When AlZr$_2$Ti in P4/mmm, no. 123 (same cell size and shape as MgZr$_2$Ti) is calculated with OFR2, the D(E) averaged from about 0.2 eV below to about 0.2 eV above E$_F$ is 1.164 states/eV per atom and the mean magnitude of the group velocity on the Fermi surface is 2.563 10⁵ m/s.